DFT results

crystal, system, method, remark, result
"Ge-doped 4H-SiC (P6₃mc, 1.0×10²¹ cm⁻³, 2.08% of Si sites substituted)", "periodic array of neutral dopants, site beside 4 C (hexagonal), at the undoped r2SCAN lattice, site symmetry 3m, no spin-orbit coupling", r2SCAN, "not checked against measurements; another form is close in energy, and other methods may prefer it", "ratio of doped to pristine conduction band velocity where EF would lie with one electron per dopant, corrected for the array's zone folding 1; spectral weight of the unfolded conduction band at the level corresponding to one electron per dopant 99 %; Ge contribution to the conduction band at the energy reached by filling it with one electron per dopant 1.1 %; contribution of the replaced host atom to the conduction band before doping, at the Fermi level for one electron per dopant 1.5 %"
Si (Fd-3m) with As on 3.12% of the Si sites (1.5×10²¹ cm⁻³), "periodic array of neutral dopants, at the undoped r2SCAN lattice, no spin-orbit coupling", TASK on r²SCAN geometries, not checked against measurements, band velocity at EF normalised to the undoped value after correction for band folding by the dopant array 0.99; fraction of spectral weight remaining in the unfolded band at the Fermi surface (FS) 89 %; As-projected weight of the band at EF 6.8 %; pre-doping band weight on the replaced atom at EF 3.1 %
P-4m2 Si3Ge with 2.5×10²⁰ As atoms/cm³ occupying 2.08% of the Ge positions, "ordered alloy, periodic array of neutral dopants, at the undoped r2SCAN lattice, no spin-orbit coupling", TASK on r²SCAN geometries, not checked against measurements, band velocity at EF normalised to the undoped value after correction for band folding by the dopant array 1; fraction of spectral weight remaining in the unfolded band at the Fermi surface (FS) 93 %; As-projected weight of the band at EF 3.3 %; pre-doping band weight on the replaced atom at EF 0.9 %
"Si:Sb (Fd-3m, [Sb] = 2.3×10²⁰ cm⁻³, 0.463% of Si sites)", "periodic array of neutral dopants, at the undoped r2SCAN lattice, no spin-orbit coupling", r2SCAN, not checked against measurements, band velocity at EF normalised to the undoped value after correction for band folding by the dopant array 0.98; fraction of spectral weight remaining in the unfolded band at the Fermi surface (FS) 98 %; Sb-projected weight of the band at EF 3.1 %; pre-doping band weight on the replaced atom at EF 0.5 %
hexagonal ZnO (P63mc) with Ti substituting for 2.78% of the Zn atoms (1.2×10²¹ cm⁻³), "periodic array of neutral dopants, at the undoped r2SCAN lattice, no spin-orbit coupling", HSE06 on r²SCAN geometries, not checked against measurements, band velocity at EF normalised to the undoped value after correction for band folding by the dopant array 1; fraction of spectral weight remaining in the unfolded band at the Fermi surface (FS) 93 %; Ti-projected weight of the band at EF 3.5 %; pre-doping band weight on the replaced atom at EF 1.2 %
3C-SiC (F-43m) with Ge on 3.7% of the C sites (1.8×10²¹ cm⁻³), "periodic array of neutral dopants, at the undoped r2SCAN lattice, no spin-orbit coupling", TASK on r²SCAN geometries, not checked against measurements, "ratio of doped to pristine conduction band velocity where EF would lie with one electron per dopant, corrected for the array's zone folding 0.99; spectral weight of the unfolded conduction band at the level corresponding to one electron per dopant 93 %; Ge contribution to the conduction band at the energy reached by filling it with one electron per dopant 3.3 %; contribution of the replaced host atom to the conduction band before doping, at the Fermi level for one electron per dopant 1.1 %"
hexagonal ZnO (P63mc) with I substituting for 6.25% of the O atoms (2.6×10²¹ cm⁻³), "periodic array of neutral dopants, at the undoped r2SCAN lattice, no spin-orbit coupling", LAK on r²SCAN geometries, "not checked against measurements; the mass is rough, as the band is strongly mixed", band velocity at EF normalised to the undoped value after correction for band folding by the dopant array 0.96
ZnO (P63mc) with Mg on 1.39% of the Zn sites (5.9×10²⁰ cm⁻³), "periodic array of neutral dopants, at the undoped r2SCAN lattice, no spin-orbit coupling", r2SCAN, not checked against measurements, "ratio of doped to pristine conduction band velocity where EF would lie with one electron per dopant, corrected for the array's zone folding 1; spectral weight of the unfolded conduction band at the level corresponding to one electron per dopant 100 %; Mg contribution to the conduction band at the energy reached by filling it with one electron per dopant 0.2 %; contribution of the replaced host atom to the conduction band before doping, at the Fermi level for one electron per dopant 0.6 %"
InP (F-43m) with Be replacing 3.12% of the In atoms (6.1×10²⁰ cm⁻³), "periodic array of neutral dopants, at the undoped r2SCAN+rVV10 lattice, no spin-orbit coupling", r2SCAN, not checked against measurements, band velocity at EF normalised to the undoped value after correction for band folding by the dopant array 0.97; fraction of spectral weight remaining in the unfolded band at the Fermi surface (FS) 97 %; Be-projected weight of the band at EF 0.4 %; pre-doping band weight on the replaced atom at EF 0.8 %
β-Ga2O3 (C2/m) with Al on 4.17% of the Ga sites (1.6×10²¹ cm⁻³), "periodic array of neutral dopants, site beside 6 O, at the undoped r2SCAN lattice, site symmetry m, no spin-orbit coupling", r2SCAN, "not checked against measurements; another form is close in energy, and other methods may prefer it", "ratio of doped to pristine conduction band velocity where EF would lie with one electron per dopant, corrected for the array's zone folding 0.99; spectral weight of the unfolded conduction band at the level corresponding to one electron per dopant 99 %; Al contribution to the conduction band at the energy reached by filling it with one electron per dopant 0.6 %; contribution of the replaced host atom to the conduction band before doping, at the Fermi level for one electron per dopant 2.0 %"
Si (Fd-3m) with Sb on 1.56% of the Si sites (7.7×10²⁰ cm⁻³), "periodic array of neutral dopants, at the undoped r2SCAN lattice, no spin-orbit coupling", TASK on r²SCAN geometries, not checked against measurements, band velocity at EF normalised to the undoped value after correction for band folding by the dopant array 1; fraction of spectral weight remaining in the unfolded band at the Fermi surface (FS) 90 %; Sb-projected weight of the band at EF 5.8 %; pre-doping band weight on the replaced atom at EF 1.6 %
diamond-cubic Ge (Fd-3m) with 3.12% of its atoms replaced by Tl (1.4×10²¹ cm⁻³), "periodic array of neutral dopants, at the undoped r2SCAN lattice, no spin-orbit coupling, conduction band edge taken at L", r2SCAN, not checked against measurements, band velocity at EF normalised to the undoped value after correction for band folding by the dopant array 1.01; fraction of spectral weight remaining in the unfolded band at the Fermi surface (FS) 74 %; Tl-projected weight of the band at EF 8.3 %; pre-doping band weight on the replaced atom at EF 3.1 %
niobium-doped P6₃mc ZnO with 2.08% substitution on the zinc sublattice (8.8×10²⁰ dopant atoms/cm³), "periodic array of neutral dopants, at the undoped r2SCAN lattice, site symmetry m, no spin-orbit coupling", TASK on r²SCAN geometries, "not checked against measurements; another form is close in energy, and other methods may prefer it; dopant states pin the Fermi level, so the carrier count is an estimate", "band velocity relative to the undoped band's (corrected for the array's band folding, conduction band, at the level that 2 electrons per dopant would reach) 0.99; spectral weight kept by the unfolded band (conduction band, at the level that 2 electrons per dopant would reach) 96 %; share of the band on Nb (conduction band, at the level that 2 electrons per dopant would reach) 0.9 %; share of the band on the replaced atom before doping (conduction band, at the level that 2 electrons per dopant would reach) 0.9 %"
hexagonal ZnO (P63mc) with B substituting for 6.25% of the Zn atoms (2.6×10²¹ cm⁻³), "periodic array of neutral dopants, at the undoped r2SCAN lattice, no spin-orbit coupling", r2SCAN, "not checked against measurements; the mass is rough, as the band is strongly mixed", band velocity at EF normalised to the undoped value after correction for band folding by the dopant array 0.84
2H-MoSe2 (P63/mmc) substitutionally doped with arsenic to 5.0×10²⁰ cm⁻³ (1.56% of the selenium sites), "bulk layered crystal, periodic array of neutral dopants, at the undoped r2SCAN+rVV10 lattice, no spin-orbit coupling", LAK on r²SCAN+rVV10 geometries, not checked against measurements, band velocity at EF normalised to the undoped value after correction for band folding by the dopant array 0.93; fraction of spectral weight remaining in the unfolded band at the Fermi surface (FS) 77 %; As-projected weight of the band at EF 4.5 %; pre-doping band weight on the replaced atom at EF 0.5 %
diamond-cubic Si (Fd-3m) with 3.12% of its atoms replaced by In (1.5×10²¹ cm⁻³), "periodic array of neutral dopants, at the undoped r2SCAN lattice, no spin-orbit coupling", HSE06 on r²SCAN geometries, "not checked against measurements; the mass is rough, as the band is strongly mixed", band velocity at EF normalised to the undoped value after correction for band folding by the dopant array 1